Simulation summary

rock-salt lead telluride, (001) surface plane, 19.3 Å film by HSE06@PBE → calculated smallest direct gap 1.351 eV [expt.: bulk PbTe (rocksalt, Fm-3m): smallest direct gap = 0.32 eV (300 K)]